Simulation summary

According to r2SCAN+rVV10, orthorhombic CsBa3(CN2)(N3)F4 [Cmme] (temperature: 700, phases: crystal) has a volume of the crystal at 700 K, by ab initio dynamics of 19.88 Å³ per atom.